{"compound": "AgCu2SbTe4", "space_group": "I-42m", "system": "-1.5% biaxial strain in the (110) plane", "method": "HSE06 hybrid DFT", "remark": "doubtful", "calculated minimum direct band gap [eV]": 0.334}
{"compound": "AtPZn2", "space_group": "I-42d", "method": "HSE06 hybrid DFT", "calculated minimum direct band gap [eV]": 2.148}